## Mg2SiSe4 (Pnma), self-trapped hole
r²SCAN results
remark: no self-trapped carrier was found
trapping energy: 0.00 eV

## MoTeO6 (R-3, no. 148), self-trapped hole
r²SCAN results
trapping energy: 0.51 eV
level above valence band: 1.50 eV
distortion energy: 0.99 eV
hopping barrier: 0.14 eV

## α-silver antimony sulfide (C2/c, no. 15), self-trapped hole
r²SCAN results
remark: no self-trapped carrier was found
trapping energy: 0.00 eV

## BaSb2Se4 (P2_1/c, no. 14), self-trapped electron
r2SCAN+rVV10 results
remark: the carrier may be free
trapping energy: 0.09 eV
level below conduction band: 0.52 eV
distortion energy: 0.43 eV

## In3AlO6 (R-3), self-trapped electron
r²SCAN results
remark: no self-trapped carrier was found
trapping energy: 0.00 eV

## Y3IrO6 (R-3, no. 148), self-trapped electron
r²SCAN results
trapping energy: 1.14 eV
level below conduction band: 2.34 eV
distortion energy: 1.20 eV

## barium hexafluoroarsenate (P1, no. 1), self-trapped electron
r2SCAN+rVV10 results
trapping energy: 2.01 eV
level below conduction band: 4.59 eV
distortion energy: 2.58 eV
hopping barrier: 1.01 eV

## C22H8F8 (P-1, no. 2), self-trapped electron
r2SCAN+rVV10 results
remark: the carrier may be free
trapping energy: 0.17 eV
level below conduction band: 0.41 eV
distortion energy: 0.24 eV

## Y3ONS2 (C2/m, no. 12), self-trapped hole
r²SCAN results
trapping energy: 0.12 eV
level above valence band: 0.68 eV
distortion energy: 0.56 eV
hopping barrier: 0.09 eV

## orthorhombic distrontium silicide (Pnma, no. 62), self-trapped hole
r²SCAN results
remark: no self-trapped carrier was found
trapping energy: 0.00 eV

## Bi2Pt2O7 (Fd-3m), self-trapped hole
r²SCAN results
remark: no self-trapped carrier was found
trapping energy: 0.00 eV

## potassium disilicate (Cc, no. 9), self-trapped hole
r²SCAN results
trapping energy: 1.23 eV
level above valence band: 2.68 eV
distortion energy: 1.45 eV

## Zn4BeS5 (I-4m2, no. 119), self-trapped hole
r²SCAN results
remark: no self-trapped carrier was found
trapping energy: 0.00 eV

## AgAlO2 (Pna21), self-trapped electron
r²SCAN results
remark: no self-trapped carrier was found
trapping energy: 0.00 eV

## haidingerite (CaHAsO4·H2O), self-trapped hole
r2SCAN+rVV10 results
trapping energy: 1.53 eV
level above valence band: 3.90 eV
distortion energy: 2.37 eV
hopping barrier: 0.87 eV

## Ca2SiSe4 (Pnma), self-trapped hole
r2SCAN+rVV10 results
trapping energy: 0.12 eV
level above valence band: 0.66 eV
distortion energy: 0.54 eV

## Sr2GaSiP (P2_1/m, no. 11), self-trapped hole
r2SCAN+rVV10 results
remark: no self-trapped carrier was found
trapping energy: 0.00 eV

## Ba5Pt2O9 (P321), self-trapped electron
r²SCAN results
trapping energy: 1.12 eV
level below conduction band: 2.26 eV
distortion energy: 1.14 eV

## AgCuHgGeS4 (I-4, no. 82), self-trapped electron
r²SCAN results
remark: no self-trapped carrier was found
trapping energy: 0.00 eV

## barium hexafluorotitanate (R-3m, no. 166), self-trapped hole
r²SCAN results
trapping energy: 1.45 eV
level above valence band: 3.62 eV
distortion energy: 2.17 eV
hopping barrier: 0.05 eV

## AgCuAl2S4 (I-42m), self-trapped hole
r²SCAN results
remark: no self-trapped carrier was found
trapping energy: 0.00 eV

## Ba4TiSb4 (P42/nmc), self-trapped electron
r2SCAN+rVV10 results
remark: no self-trapped carrier was found
trapping energy: 0.00 eV

## Ag2ZnSiS4 (Pc), self-trapped electron
r²SCAN results
remark: no self-trapped carrier was found
trapping energy: 0.00 eV

## SbO2F (Cc, no. 9), self-trapped electron
r²SCAN results
remark: no self-trapped carrier was found
trapping energy: 0.00 eV

## Ba3W2O9 (R-3c, no. 167), self-trapped electron
r²SCAN results
trapping energy: 0.74 eV
level below conduction band: 1.97 eV
distortion energy: 1.23 eV

## Sr2InTaO6 (C2/m, no. 12), self-trapped hole
r²SCAN results
trapping energy: 0.60 eV
level above valence band: 1.88 eV
distortion energy: 1.28 eV

## Ba2TiSi2O8 (P4bm), self-trapped hole
r²SCAN results
trapping energy: 0.80 eV
level above valence band: 2.08 eV
distortion energy: 1.28 eV
hopping barrier: 0.12 eV

## double perovskite Cs2NaScF6, self-trapped electron
r²SCAN results
trapping energy: 1.62 eV
level below conduction band: 3.35 eV
distortion energy: 1.73 eV

## Al2Sn(BO3)2F2 (I4_1/amd, no. 141), self-trapped electron
r²SCAN results
trapping energy: 0.88 eV
level below conduction band: 2.43 eV
distortion energy: 1.55 eV

## α-Al4SiC4, self-trapped electron
r²SCAN results
remark: no self-trapped carrier was found
trapping energy: 0.00 eV

## GaAl2N3 (Cm, no. 8), self-trapped electron
r²SCAN results
remark: no self-trapped carrier was found
trapping energy: 0.00 eV

## Ag2InAlO4 (P-3m1, no. 164), self-trapped hole
r²SCAN results
remark: no self-trapped carrier was found
trapping energy: 0.00 eV